Calculated properties

| Formula | Symmetry | Theory | Result |
|---|---|---|---|
| GaY4AsSe2 | P2/m, No. 10 | r2SCAN | real part of the dielectric constant at a wavelength of 633 nm 3.6; imaginary permittivity ε″ at 633 nm 8.4 |
| TiY2BaN4 | Cmcm, No. 63 | r2SCAN | electron effective mass for density of states calculations 0.87 m_0; effective density of states in the conduction band at 300 K 2e+19 cm⁻³; spacing of the two lowest CBs 0.63 eV; effective mass of holes 1.0 m_0; m_h* (DOS) 1.1 m_0; hole effective density of states (Nv) at 300 K 2.7e+19 cm⁻³ |